First-principles data

Sc3Cu2Hg4 (space group P-6) by DFT (r2SCAN) → magnetization M 0.00 μB/atom
V7W (space group Im-3m, No. 229) by DFT (r2SCAN) → magnetization M 0.00 μB/atom
GeTeSe (space group P21/m) by HSE06+D3 → magnetization M 0.00 μB/atom
Th4CN3 (space group I4/mmm, No. 139) by DFT (r2SCAN) → magnetization M 0.00 μB/atom
ZrCoGe (space group Pnma, No. 62) by DFT (r2SCAN) → magnetization M 0.00 μB/atom
GeSiTe3 (space group C2/m, No. 12) by r²SCAN+rVV10 → magnetization M 0.00 μB/atom
CaGa10O16 (space group R3m) by DFT (r2SCAN) → magnetization M 0.00 μB/atom
Ag2TeSe2 (space group Cmc21, No. 36) by r²SCAN+rVV10 → magnetization M 0.00 μB/atom